* ZrTiSi2 (Pmn21): PBEsol lattice constant a 3.699 Å, lattice constant b 6.697 Å, lattice constant c 5.138 Å, density 5.095 g/cm³, mean distance to the nearest neighbour 2.524 Å, shortest distance between two atoms 2.425 Å
* WC-type niobium(III) nitride (P-6m2, no. 187), Bi atom occupying a Nb lattice site, with 25% bismuth: PBEsol lattice constant a 3.035 Å, lattice constant c 2.985 Å, mean distance from the doped site to its 6 nearest neighbours 2.426 Å, change in volume per atom 11.99 %